Q: What does DFT (PBEsol) give for the band of the antisymmetric Si-C stretch of CH3 bonded to Si (mixed with the rock of CH3 bonded to Si; one mode per cell) at the reacting site after the step SiMe3(NMe2) → SiMe3* + NMe2* on bare InP(110) surface (1.5 nm² cell) (remark: not checked against measurements; the product may have lower forms)?
A: The out-of-plane IR intensity per cell is 0.4 km/mol.

Task: estimate the r2SCAN meta-GGA result for an O atom (bonded to 2 In and 1 Ga; to 3 In and 1 Ga without the defect; 2.91 Å from the defect) at interstitial H (charge +1; as a hydroxyl; nearest metals Ga at 2.6 Å, Zn at 2.6 Å, In at 2.7 Å, In at 2.7 Å and In at 2.7 Å) in amorphous phase of In-Ga-Zn-O with 2:3:1 cation stoichiometry (remark: such values missed their lab check; a learned potential made the glass; the structure isn't a minimum in HSE06; includes a lasting rearrangement of the glass).
Answer: NQCC C_Q for ¹⁷O 3.48 MHz and quadrupolar asymmetry 0.79

Task: estimate the LAK on r2SCAN geometries result for an O atom (neighbours Ga at 1.84 Å (which has 4 O), Ga at 1.91 Å (4 O), Zn at 2.00 Å (4 O); 3.77 Å from the defect) at an O vacancy holding one H (charge 0; as H on metal; the missing O was bonded to 1 In, 1 Ga and 1 Zn; nearest metals Ga at 1.3 Å, Zn at 2.2 Å, In at 2.3 Å, In at 3.1 Å and Ga at 3.5 Å) in amorphous InGaZnO4 (cooled at 270 K/ps) (remark: a learned potential made the glass; it may ionize in a larger cell; this form is never the stable one in HSE06).
Answer: integrated s spin density within the atom's PAW sphere 0.005 electrons and p component of the local spin magnetization in the PAW sphere 0.032 electrons

Task: estimate the r2SCAN meta-GGA result for an ordered alloy with Fe on 1 of 8 Ti sites in TiN in Fm-3m (neutral Ti7FeN8 cell of symmetry Fm-3m, in tension along [100], other stresses relaxed).
Answer: ε_trans along [010] at ε_axial = +15% -2.2 %, ε_trans along [010] at ε_axial = +17.5% -2.5 % and ε_trans along [010] at ε_axial = +20% -2.9 %

Q: What does rev-vdW-DF2 give for the reaction AlH(Cp)* → AlH* + (Cp)* on Al/Cu-terminated η2-CuAl(001) (axes b < c < a)?
A: The TS Al···C distance (bond cleavage) is 2.55 Å, the abs(ν_imag) at the TS, rigid slab is 40 cm-1, the net Bader charge on the adsorbate in the activated complex is -0.75 e and the ZPE(TS) − ZPE(reactant state) is -0.04 eV.

Q: What does HSE06 hybrid DFT give for indium on the hafnium site adjacent to yttrium on the hafnium site in monoclinic hafnium(IV) oxide in P2_1/c (charge -1, spin 1/2, about C1 symmetry, nucleus: Hf with 7 O at 2.03 to 2.24 Å, 2.13 Å from the atom with the most spin) (remark: this charge is never the stable one; the isotropic part lacks core polarization)?
A: The ¹⁷⁷Hf isotropic hyperfine parameter a_iso is -16.8 MHz and the ¹⁷⁷Hf dipolar HFC A_dip (A∥ = A_iso + 2A_dip) is 0.25 MHz.

Q: What does r2SCAN meta-GGA give for an O atom (bonded to 2 Ga and 1 Zn; 2.99 Å from the defect) at interstitial H (charge +1; as a hydroxyl; nearest metals Zn at 2.4 Å, Zn at 2.4 Å, Zn at 2.4 Å, Zn at 2.7 Å and Ga at 2.7 Å) in amorphous Ga-Zn oxide (Ga:Zn = 1:1) (remark: such values missed their lab check; a learned potential made the glass)?
A: The NQCC C_Q for ¹⁷O is 3.22 MHz and the quadrupolar asymmetry is 0.30.

Q: What does DD-PBE0 on HSE06 geometries give for chromium on the hafnium site in ordered Hf0.5Zr0.5O2 in Pc (polar orthorhombic phase, Hf and Zr in alternate (001) planes, charge 0, spin 1, about C1 symmetry)?
A: The N↑ − N↓ summed over all Cr atoms is 2.05 electrons, the N↑ − N↓ summed over all Hf atoms is 0.01 electrons, the N↑ − N↓ summed over all O atoms is -0.07 electrons and the N↑ − N↓ summed over all Zr atoms is 0.02 electrons.